Computed values

rev-vdW-DF2 run on kotulskite (palladium monotelluride), (0001) biaxial strain, ε∥ = +1%, ε⊥ = 0 finished: lowest q = 0 optical phonon frequency ν_opt (minus sign if imaginary) = 78.09 1/cm
r2SCAN run on tetragonal magnesium yttrium silicide Mg2YSi2 in #123, -1.6% (001) biaxial strain finished: lowest q = 0 optical phonon frequency ν_opt (minus sign if imaginary) = 157.0 1/cm
rVV10 run on rhombohedral ordered AlTe0.25Se0.25S0.5 in #160, P = 1 GPa finished: lowest q = 0 optical phonon frequency ν_opt (minus sign if imaginary) = 26.24 1/cm
PBEsol run on monoclinic ordered BaTe0.6S0.2Se0.2 in #8, sheared by +3.6% between the [001] and [010] axes finished: lowest q = 0 optical phonon frequency ν_opt (minus sign if imaginary) = 44.39 1/cm